Calculated properties

Compound	Symmetry	System	Functional	Remark	Result
SrCaRuO<sub>4</sub>	No. 107	-	RPBE	doubtful	largest single-site spin moment (m<sub>max</sub>) 0.099 μ_B
AgPdV2F11	P-1	-	PBE+U	-	ΔE<sub>f</sub> -2.4 eV per atom
VSn<sub>2</sub>S<sub>6</sub>	-	two-dimensional structure, -1% biaxial strain in its plane	DFT (PBEsol)	-	mean nearest-neighbor separation 2.448 Å; vertical height h between the lowest and highest atoms 3.040 Å; shortest Sn–neighbor distance in the first coordination shell 2.527 Å; maximum distance from Sn to its first-shell neighbors 2.586 Å
LaGeSn	I-4m2	-	r²SCAN+SOC	-	mean density of states in a window of roughly ±0.2 eV centred on E<sub>F</sub> 0.406 states/eV per atom
ordered Sn<sub>0.25</sub>Ge<sub>0.25</sub>Si<sub>0.5</sub>O<sub>2</sub>	No. 71	-1% uniaxial strain along [100]	LAK	-	calculated E<sub>g</sub>^dir 3.516 eV
ordered Ba<sub>0.5</sub>Sr<sub>0.5</sub>In<sub>2</sub>P<sub>2</sub>	No. 164	-	RPBE	doubtful: it includes the strain energy of another functional's geometry	ΔE<sub>f</sub> -0.6 eV per atom
Re<sub>3</sub>WS<sub>4</sub>Se<sub>4</sub>	-	two-dimensional structure	MS2	doubtful: it includes the strain energy of another functional's geometry	ΔE<sub>f</sub> -0.3 eV per atom
Mn2HgSi	P4/mmm	-	r2SCAN meta-GGA	-	calculated bandgap energy 0.0 eV
TiTaNbAl<sub>9</sub>	No. 42	+3% shear strain between [001] and [010]	r2SCAN meta-GGA	-	calculated bandgap energy 0.0 eV
BiVS4	P-6m2	no spin	DFT-LDA	doubtful	mean density of states in a window of roughly ±0.4 eV centred on E<sub>F</sub> 0.725 states/eV per atom
PrAu2Al2	P4/nmm	+0.75% biaxial strain in the (110) plane	SevenNet-l3i5 (machine-learned potential)	-	average volume per atom 21 Å3/atom
ordered In<sub>0.5</sub>Ga<sub>0.5</sub>S<sub>0.5</sub>Se<sub>0.5</sub>	-	two-dimensional structure, -1% biaxial strain in its plane	DFT (PBEsol)	-	strain energy per atom 2.045 meV per atom; average in-plane stress σ<sub>2D</sub> (+ tensile, − compressive) -0.906 N/m